Computed values

- surface step CH₃CH₂C(O)CHCHC* + O* → CH₃CHC(O)CHCHC* + OH* on the (211) face of rhodium: harmonic transition-state theory on optB88-vdW//rev-vdW-DF2 (remark: the same calculation in rev-vdW-DF2 missed its lab check on barriers) common logarithm of the rate constant of the forward reaction in s⁻¹ per site, at 200 °C and unit coverages 3.0, common logarithm of the rate constant of the forward reaction in s⁻¹ per site, at 300 °C and unit coverages 4.8, common logarithm of the rate constant of the forward reaction in s⁻¹ per site, at 400 °C and unit coverages 6.1, log10(k_rev/s⁻¹) at 300 °C, per site at unit coverages 2.2